Computed values

According to r2SCAN+U, Mn₂UO₆ in P4₂/mnm has a maximum magnetic moment on an individual atom of 3.35 μ_B, a saturation magnetisation μ_0M_s of 0.00 T and an energy change from FM to the most stable non-FM ordering of -9 meV per magnetic atom. At the DD-r2SCANH with spin-orbit coupling level, RbP3O8 in P1 shows a calculated electronic band gap of 10.3 eV. At the r2SCAN linear response, mean field level, RbCoO2 in I-42d (transition: Néel) shows a mean-field T_N from linear-response exchange constants of 1247 K. At the r2SCAN+U level, Sr₂CoRuO₆ in C2/m shows a net magnetization of 0.1 μB per atom.